Computed values

tetragonal Sc2GaAlN4 in P4/mmm was studied in LAK, where its mean electron mass equals 0.32 electron masses.